When thorium disilicide (ThSi2) (P6/mmm) is calculated with r2SCAN+SOC, the formation energy is -0.6 eV atom⁻¹. Measurements on it find a formation enthalpy of -0.6015 eV/atom (hexagonal, 298 K).
We ran DFT (LDA) on the point defect Ir_W in ReO3-type tungsten trioxide (substitution level 1/8) (remark: doubtful: the moment doesn't fit the electron count, so bands are partly filled on this k-mesh) and found that its net spin magnetisation per cell is 0.568 Bohr magnetons and its maximum local spin moment is 0.199 Bohr magnetons.